Calculated properties

crystal	system	method	density of electronic states g(E) within roughly 0.4 eV on either side of the Fermi level [states/eV per atom]	spin polarization around the Fermi energy [%]	total spin moment per cell [Bohr magnetons]	max. atomic spin moment m_s [Bohr magnetons]
rhombohedral lanthanum cobalt oxide	Sn_Co center, 1 of 8 replaced	DFT-PBEsol	0.469	-61.25	9.841	1.878